Calculated properties

Task: estimate the PBEsol+DMFT result for HfTiAu2 (space group C2/m) (+2.4% uniaxial strain along [100]).
Answer: largest local d moment surviving at long times in the paramagnet 0.915 μ_B, largest instantaneous d-shell magnetic moment 1.827 μ_B and quasiparticle mass enhancement 1.807

Task: estimate the MACE-MPA-0 (machine-learned potential) result for In7NP6 (space group R3m).
Answer: volume per atom 25.1 A^3/atom

Task: estimate the DFT (r2SCAN) result for Li₃ScBi₂ (space group P3̄m1, #164).
Answer: volume per atom 21.0 A^3/atom

Q: What does PET-MAD-S 1.6 (machine-learned potential) give for NbIr3Al2 (space group P4/mmm)?
A: The lowest zone-center optical phonon frequency (negative if imaginary) is 82.36 cm^-1.

Task: estimate the PBEsol+SOC result for MgLa₂CoO₆ (space group R3̄, #148) (+1.6% uniaxial strain along [0001], other dimensions held).
Answer: D(E) averaged from about 0.2 eV below to about 0.2 eV above E_F 0.563 states/eV per atom, largest on-site spin moment 0.750 μ_B and largest orbital moment magnitude on any atom 0.079 μ_B

Task: estimate the DFT (r2SCAN) result for Y₄Co₂InGa₃ (space group Cm, #8) (-1.5% uniaxial strain along [010]).
Answer: volume per atom 21.0 A^3/atom

Q: What does DFT (r2SCAN) give for Sr2ScTaO6 (space group P4/mmm) (+0.5% uniaxial strain along [001])?
A: The computed E_g is 1.73 eV.

Task: estimate the hybrid DFT (HSE06) result for B6P3AsSb2 (space group P3m1).
Answer: computed lowest direct bandgap 1.987 eV

Task: estimate the DFT (r2SCAN) result for Ba2AlGaSn2H2 (space group P3m1) (+0.75% uniaxial strain along [0001]).
Answer: average electron effective mass 0.08 m0

Task: estimate the DFT (r2SCAN) result for Rh₂Ni₃ (space group Immm, #71) (remark: doubtful: it includes the strain energy of another functional's geometry).
Answer: formation energy 0.03 eV/atom

Q: What does DFT-PBEsol give for Pb₂MgNSb (space group P4/mmm, #123)?
A: The volume per atom is 22.5 A^3/atom.

Task: estimate the PET-OMat-S (machine-learned potential) result for IrCo₄ (space group I4/m, #87).
Answer: B_0 136 GPa

Q: What does DFT (r2SCAN) give for Sr2YScPd4Zn4 (space group C2/m)?
A: The volume per atom is 21.5 A^3/atom.

Task: estimate the PET-OMat-S (machine-learned potential) result for Fe₄RhPd₃ (space group P4/mmm, #123).
Answer: volume per atom 13.7 A^3/atom

Task: estimate the DFT (r2SCAN) result for Ti6RuTeSe (space group P-6) (on the lattice of Zr6RuTeSe).
Answer: D(E) averaged from about 0.2 eV below to about 0.2 eV above E_F 1.130 states/eV per atom

Q: What does rVV10 give for BaSrTiRuO6 (space group F-43m) (+4.5% uniaxial strain along [111])?
A: The D(E) averaged from about 0.2 eV below to about 0.2 eV above E_F is 0.241 states/eV per atom, the DOS spin polarization near E_F is -90.96 % and the largest on-site spin moment is 1.380 μ_B.